First-principles data

Compound & Case & Method & Remark & Zn 1s BE shift (initial state only) vs. mean Zn BE of the defect-free film [eV] & Initial-state ΔBE(Zn 1s) vs. the same atom without the defect [eV] \\
\hline
amorphous Ga-Zn-O with Ga:Zn = 1:2 & Zn atom (bonded to 4 O; 3.24 Å from the defect) at interstitial H (charge -1; as H on metal; nearest metals Zn at 1.6 Å, Zn at 2.0 Å, Zn at 2.7 Å, Zn at 2.9 Å and Zn at 3.0 Å) & r²SCAN & not checked against measurements; a learned potential made the glass; usually not the lowest form at this charge; includes a lasting rearrangement of the glass; without the cell's charged background, about 0.2 eV higher per unit of positive charge; with the core hole its sign may differ & 0.46 & 0.55 \\